Calculated properties

Calculations on Fe on Ga's site in β-Ga2O3 (C2/m) (on the Ga site with 6 O neighbours at a mean 2.00 Å, net spin 5 μB at charge 0 and 4 μB at charge -1) with r²SCAN (remark: one charge would lose its carrier to a band; this level is far from its measurements; from an extrapolated curve; such values missed their lab check) yield a Franck–Condon shift dFC in charge state -1, from the geometry of charge state 0 of 0.62 eV and a dimensionless Huang–Rhys coupling constant S for the defect relaxing in charge state -1 from its charge 0 geometry of 12.